First-principles data

Formula, Case, Theory, Remark, Result
antiparallel ZrSe2 bilayer at the midpoint of the sliding path from AbC AcB to AbC BaC, "out-of-plane pressure of 8 GPa, stacking labeled bottom to top, anions in uppercase", rev-vdW-DF2, not checked against measurements; sensitive to the choice of valence shells, energy (enthalpy) with respect to AbC AcB stacking 59.91 meV per unit cell; van der Waals gap (distance between facing atomic planes) 2.608 Å
anti-aligned van der Waals bilayer of HfS2 with an AbC bottom layer and a CbA top layer, "out-of-plane pressure of 4 GPa, stacking labeled bottom to top, anions in uppercase", LDA, not checked against measurements, energy (enthalpy) with respect to AbC AcB stacking 165.60 meV per unit cell; van der Waals gap (distance between facing atomic planes) 2.997 Å
anti-aligned van der Waals bilayer of PtSe2 with an AbC bottom layer and a CbA top layer, "out-of-plane pressure of 8 GPa, stacking labeled bottom to top, anions in uppercase", rev-vdW-DF2, not checked against measurements; sensitive to the choice of valence shells, energy (enthalpy) with respect to AbC AcB stacking 625.62 meV per unit cell; van der Waals gap (distance between facing atomic planes) 3.108 Å
anti-aligned van der Waals bilayer of HfSe2 with an AbC bottom layer and a CbA top layer, "out-of-plane pressure of 4 GPa, stacking labeled bottom to top, anions in uppercase", r2SCAN+rVV10, not checked against measurements, energy (enthalpy) with respect to AbC AcB stacking 214.42 meV per unit cell; van der Waals gap (distance between facing atomic planes) 3.289 Å
antiparallel SnS2 bilayer at the midpoint of the sliding path from AbC AcB to AbC BaC, "out-of-plane pressure of 1 GPa, stacking labeled bottom to top, anions in uppercase", HSE06-D3(BJ) on r2SCAN+rVV10 geometries, "not checked against measurements; sensitive to the layer spacing, which this method didn't relax", energy (enthalpy) with respect to AbC AcB stacking 33.41 meV per unit cell
anti-aligned van der Waals bilayer of SnSe2 with an AbC bottom layer and a CbA top layer, "out-of-plane pressure of 4 GPa, stacking labeled bottom to top, anions in uppercase", LDA, not checked against measurements, energy (enthalpy) with respect to AbC AcB stacking 400.09 meV per unit cell; van der Waals gap (distance between facing atomic planes) 3.291 Å